Computed values

## amorphous 3:2:1 indium-gallium-zinc oxide, O atom (bonded to 2 Ga and 1 Zn; 3.88 Å from the defect) at an O vacancy with one H 2.9 Å away (charge -1; as H on metal; the missing O was bonded to 1 In, 1 Ga and 2 Zn; the metals nearest to the vacant site are Ga at 1.7 Å, In at 1.9 Å, Zn at 2.2 Å, Zn at 2.3 Å and In at 3.6 Å)
LAK on r2SCAN geometries results
remark: such values missed their lab check; a learned potential made the glass; it may ionize in a larger cell; metals trap two of the electrons, and in HSE06 such forms are almost never as stable as charge +1
¹⁷O C_Q: 4.74 MHz

## amorphous oxide of Ga and Zn in the atomic ratio 2:1, O atom (bonded to 2 Ga and 1 Zn; 3.28 Å from the defect) at an O vacancy holding two H (charge +2; as one H on metal and a hydroxyl; the missing O was bonded to 2 Ga and 1 Zn; nearest metals Ga at 1.8 Å, Ga at 1.9 Å, Zn at 3.2 Å, Ga at 3.4 Å and Ga at 3.5 Å)
HSE06 on r2SCAN geometries results
remark: such values missed their lab check; a learned potential made the glass
¹⁷O C_Q: 5.66 MHz

## amorphous oxide of In and Ga in the atomic ratio 2:1, O atom (neighbours In at 2.05 Å (which has 5 O), In at 2.06 Å (5 O), In at 2.16 Å (6 O); 2.6 Å from the defect) at an O vacancy (charge +2; the missing O was bonded to 4 In; nearest metals In at 2.3 Å, In at 2.4 Å, In at 2.5 Å, In at 2.8 Å and In at 3.0 Å)
r²SCAN results
remark: such values missed their lab check; a learned potential made the glass
¹⁷O C_Q: 4.30 MHz
electric-field-gradient (EFG) asymmetry η: 0.71

## amorphous 10:1:1 indium-gallium-zinc oxide, O atom (bonded to 2 In and 1 Zn; to 2 In, 1 Ga and 1 Zn without the defect; 2.52 Å from the defect) at interstitial H (charge +1; as a hydroxyl; nearest metals In at 2.8 Å, Zn at 2.8 Å, In at 2.9 Å, Ga at 3.4 Å and In at 3.7 Å)
LAK on r2SCAN geometries results
remark: such values missed their lab check; a learned potential made the glass; includes a lasting rearrangement of the glass
¹⁷O C_Q: 3.56 MHz

## amorphous 1:4:1 indium-gallium-zinc oxide, O atom (bonded to 1 In and 2 Ga; 2.47 Å from the defect) at an O vacancy holding one H (charge +1; as H on metal; the missing O was bonded to 1 In and 3 Ga; nearest metals Ga at 1.9 Å, Ga at 2.1 Å, Ga at 2.5 Å, In at 2.5 Å and Ga at 3.2 Å)
r²SCAN results
remark: such values missed their lab check; a learned potential made the glass
¹⁷O C_Q: 5.57 MHz
electric-field-gradient (EFG) asymmetry η: 0.39

## amorphous 1:3:6 indium-gallium-zinc oxide, O atom (bonded to 1 Ga and 3 Zn; 3.08 Å from the defect) at interstitial H (charge -1; as a hydroxyl; nearest metals Ga at 2.3 Å, Zn at 2.3 Å, Zn at 2.6 Å, Zn at 2.7 Å and Zn at 2.8 Å)
r²SCAN results
remark: such values missed their lab check; a learned potential made the glass; metals trap two of the electrons, and in HSE06 such forms are almost never as stable as charge +1
¹⁷O C_Q: -4.21 MHz
electric-field-gradient (EFG) asymmetry η: 0.72

## amorphous oxide of In and Ga in the atomic ratio 1:2, O atom (bonded to 3 Ga at 1.84 to 1.90 Å), quenched structure 7, no defects
r²SCAN results
remark: such values missed their lab check; a learned potential made the glass
¹⁷O C_Q: 6.14 MHz
electric-field-gradient (EFG) asymmetry η: 0.27

## amorphous 2:1:1 indium-gallium-zinc oxide, O atom (bonded to 1 In, 1 Ga and 1 Zn; 2.76 Å from the defect) at interstitial H (charge -1; as H on metal; nearest metals Ga at 1.6 Å, In at 2.6 Å, Ga at 2.7 Å, Zn at 2.7 Å and Ga at 2.8 Å)
LAK on r2SCAN geometries results
remark: such values missed their lab check; a learned potential made the glass; usually not the lowest form at this charge
¹⁷O C_Q: 4.92 MHz

## amorphous Ga-Zn oxide (Ga:Zn = 1:2), O atom (bonded to 1 Ga and 3 Zn; 3.27 Å from the defect) at interstitial H (charge -1; as H on metal; nearest metals Zn at 1.6 Å, Zn at 1.7 Å, Ga at 2.5 Å, Zn at 2.9 Å and Zn at 2.9 Å)
r²SCAN results
remark: such values missed their lab check; a learned potential made the glass; usually not the lowest form at this charge; includes a lasting rearrangement of the glass; the sign means little, as η is near 1
¹⁷O C_Q: 2.04 MHz
electric-field-gradient (EFG) asymmetry η: 0.90

## amorphous oxide of In and Zn in the atomic ratio 1:5, O atom (bonded to 4 Zn; 3.13 Å from the defect) at an O vacancy (charge +2; the missing O was bonded to 1 In and 2 Zn; nearest metals In at 2.1 Å, Zn at 2.3 Å, Zn at 2.4 Å, Zn at 3.1 Å and Zn at 3.1 Å)
HSE06 on r2SCAN geometries results
remark: such values missed their lab check; a learned potential made the glass
¹⁷O C_Q: -3.09 MHz

## amorphous In2O3 (a-In2O3), O atom (bonded to 4 In at 2.18 to 2.28 Å), quenched structure 7, no defects
r²SCAN results
remark: such values missed their lab check; a learned potential made the glass
¹⁷O C_Q: 2.11 MHz
electric-field-gradient (EFG) asymmetry η: 0.64

## amorphous In-Ga oxide (In:Ga = 3:1), O atom (bonded to 4 In; 3.71 Å from the defect) at interstitial H (charge +1; as a hydroxyl; nearest metals In at 2.6 Å, In at 2.6 Å, In at 2.6 Å, In at 2.8 Å and In at 3.2 Å)
r²SCAN results
remark: such values missed their lab check; a learned potential made the glass; includes a lasting rearrangement of the glass
¹⁷O C_Q: -1.29 MHz
electric-field-gradient (EFG) asymmetry η: 0.71

## amorphous oxide of In and Zn in the atomic ratio 1:2, O atom (bonded to 1 In and 3 Zn at 1.95 to 2.15 Å), quenched structure 7, no defects
HSE06 on r2SCAN geometries results
remark: such values missed their lab check; a learned potential made the glass; the sign means little, as η is near 1
¹⁷O C_Q: 1.97 MHz

## amorphous 2:1:2 indium-gallium-zinc oxide, O atom (bonded to 1 In, 1 Ga and 1 Zn at 1.82 to 2.17 Å), quenched structure 5, no defects
r²SCAN results
remark: such values missed their lab check; a learned potential made the glass
¹⁷O C_Q: 5.26 MHz
electric-field-gradient (EFG) asymmetry η: 0.44

## amorphous 3:1:1 indium-gallium-zinc oxide, O atom (bonded to 4 In; 3.36 Å from the defect) at interstitial H (charge -1; as H on metal; nearest metals In at 1.8 Å, In at 1.9 Å, In at 3.1 Å, In at 3.3 Å and Ga at 3.4 Å)
LAK on r2SCAN geometries results
remark: such values missed their lab check; a learned potential made the glass; usually not the lowest form at this charge
¹⁷O C_Q: 2.50 MHz

## amorphous In-Ga oxide (In:Ga = 1:1), O atom (bonded to 2 In and 1 Ga at 1.87 to 2.12 Å), defect-free, quenched sample 8
HSE06 on r2SCAN geometries results
remark: such values missed their lab check; a learned potential made the glass
¹⁷O C_Q: 6.50 MHz

## amorphous In-Zn oxide (In:Zn = 1:1), O atom (neighbours Zn at 1.93 Å (which has 4 O), Zn at 1.95 Å (4 O), Zn at 2.17 Å (4 O), In at 2.20 Å (5 O); 2.61 Å from the defect) at an O vacancy (charge +2; the missing O was bonded to 1 In and 3 Zn; nearest metals In at 1.9 Å, Zn at 2.2 Å, Zn at 2.6 Å, Zn at 3.0 Å and Zn at 3.3 Å)
HSE06 on r2SCAN geometries results
remark: such values missed their lab check; a learned potential made the glass; includes a lasting rearrangement of the glass
¹⁷O C_Q: -3.75 MHz
electric-field-gradient (EFG) asymmetry η: 0.45

## amorphous 5:1:3 indium-gallium-zinc oxide, O atom (bonded to 1 In and 2 Ga at 1.86 to 2.18 Å), quenched structure 6, no defects
r²SCAN results
remark: such values missed their lab check; a learned potential made the glass; the sign means little, as η is near 1
¹⁷O C_Q: -4.77 MHz
electric-field-gradient (EFG) asymmetry η: 0.90

## amorphous oxide of Ga and Zn in the atomic ratio 1:1, O atom (neighbours Ga at 1.84 Å (which has 4 O), Zn at 1.99 Å (3 O), Ga at 2.17 Å (5 O), Zn at 2.24 Å (3 O); 2.89 Å from the defect) at an O vacancy holding one H (charge -1; as H on metal; the missing O was bonded to 1 Ga and 2 Zn; nearest metals Ga at 1.7 Å, Zn at 2.0 Å, Zn at 2.3 Å, Zn at 2.8 Å and Ga at 3.6 Å)
r²SCAN results
remark: such values missed their lab check; a learned potential made the glass; it may ionize in a larger cell; metals trap two of the electrons; the sign means little, as η is near 1
¹⁷O C_Q: -1.95 MHz
electric-field-gradient (EFG) asymmetry η: 0.93

## amorphous 2:1:3 indium-gallium-zinc oxide, O atom (bonded to 4 Zn; 3.23 Å from the defect) at an O vacancy with one H 3.6 Å away (charge -1; as H on metal; the missing O was bonded to 1 In, 2 Ga and 1 Zn; the metals nearest to the vacant site are Ga at 1.3 Å, In at 1.7 Å, Zn at 2.7 Å, Ga at 3.1 Å and Zn at 3.3 Å)
r²SCAN results
remark: such values missed their lab check; a learned potential made the glass; metals trap two of the electrons, and in HSE06 such forms are almost never as stable as charge +1
¹⁷O C_Q: 2.52 MHz
electric-field-gradient (EFG) asymmetry η: 0.51

## amorphous 5:1:6 indium-gallium-zinc oxide, O atom (bonded to 2 In and 2 Zn; 3.41 Å from the defect) at an O vacancy (charge 0; the missing O was bonded to 2 In and 2 Zn; nearest metals In at 1.6 Å, In at 1.9 Å, Zn at 2.3 Å, Zn at 2.7 Å and Zn at 2.9 Å)
LAK on r2SCAN geometries results
remark: such values missed their lab check; a learned potential made the glass
¹⁷O C_Q: 1.96 MHz

## amorphous In-Zn oxide (In:Zn = 1:3), O atom (bonded to 1 In and 3 Zn; 3.72 Å from the defect) at interstitial H (charge -1; as a hydroxyl; nearest metals Zn at 2.3 Å, Zn at 2.4 Å, Zn at 2.5 Å, Zn at 2.5 Å and Zn at 2.5 Å)
HSE06 on r2SCAN geometries results
remark: such values missed their lab check; a learned potential made the glass; it may ionize in a larger cell; metals trap two of the electrons, and in HSE06 such forms are almost never as stable as charge +1
¹⁷O C_Q: 2.84 MHz

## amorphous 1:2:1 indium-gallium-zinc oxide, O atom (bonded to 1 In, 1 Ga and 1 Zn; to 1 In, 1 Ga and 2 Zn without the defect; 3.92 Å from the defect) at interstitial H (charge -1; as a hydroxyl; nearest metals Zn at 2.3 Å, Zn at 2.4 Å, Ga at 2.6 Å, Zn at 2.8 Å and Ga at 3.1 Å)
HSE06 on r2SCAN geometries results
remark: such values missed their lab check; a learned potential made the glass; metals trap two of the electrons, and in HSE06 such forms are almost never as stable as charge +1
¹⁷O C_Q: 4.56 MHz

## amorphous 1:3:2 indium-gallium-zinc oxide, O atom (bonded to 2 Ga and 1 Zn; 2.81 Å from the defect) at interstitial H (charge +1; as a hydroxyl; nearest metals Ga at 2.3 Å, Ga at 2.4 Å, Zn at 2.5 Å, Zn at 2.9 Å and Ga at 3.1 Å)
LAK on r2SCAN geometries results
remark: such values missed their lab check; a learned potential made the glass; includes a lasting rearrangement of the glass
¹⁷O C_Q: 5.26 MHz

## amorphous oxide of Ga and Zn in the atomic ratio 1:5, O atom (bonded to 1 Ga and 2 Zn; 3.29 Å from the defect) at interstitial H (charge +1; as a hydroxyl; nearest metals Zn at 2.5 Å, Zn at 2.5 Å, Ga at 2.7 Å, Zn at 2.9 Å and Zn at 3.3 Å)
HSE06 on r2SCAN geometries results
remark: such values missed their lab check; a learned potential made the glass
¹⁷O C_Q: 5.75 MHz

## amorphous oxide of In and Zn in the atomic ratio 2:1, O atom (bonded to 3 In and 1 Zn; 2.99 Å from the defect) at two interstitial H from a split H2 (charge 0; as one H on metal and a hydroxyl; the metals nearest to either H are Zn at 1.6 Å, Zn at 2.4 Å, In at 2.5 Å, Zn at 2.6 Å and In at 2.7 Å)
LAK on r2SCAN geometries results
remark: such values missed their lab check; a learned potential made the glass; the sign means little, as η is near 1
¹⁷O C_Q: -1.47 MHz

## amorphous In-Ga-Zn oxide (In:Ga:Zn = 2:3:1), O atom (bonded to 1 In, 2 Ga and 1 Zn; 3.65 Å from the defect) at interstitial H (charge -1; as H on metal; nearest metals In at 1.9 Å, In at 2.0 Å, Ga at 2.7 Å, In at 3.1 Å and Zn at 3.2 Å)
LAK on r2SCAN geometries results
remark: such values missed their lab check; a learned potential made the glass; usually not the lowest form at this charge; includes a lasting rearrangement of the glass
¹⁷O C_Q: -2.77 MHz

## amorphous InGaZnO4 (cooled at 3 K/ps), O atom (bonded to 2 In and 2 Zn; 3.55 Å from the defect) at interstitial H (charge +1; as a hydroxyl; nearest metals Ga at 2.4 Å, Zn at 2.5 Å, In at 2.6 Å, In at 3.1 Å and Zn at 3.1 Å)
HSE06 on r2SCAN geometries results
remark: such values missed their lab check; a learned potential made the glass
¹⁷O C_Q: 4.15 MHz

## amorphous In-Ga oxide (In:Ga = 1:5), O atom (bonded to 3 Ga; 3.04 Å from the defect) at an O vacancy (charge +2; the missing O was bonded to 4 Ga; nearest metals Ga at 2.1 Å, Ga at 2.3 Å, Ga at 2.4 Å, Ga at 2.7 Å and Ga at 3.1 Å)
LAK on r2SCAN geometries results
remark: such values missed their lab check; a learned potential made the glass; includes a lasting rearrangement of the glass
¹⁷O C_Q: 5.17 MHz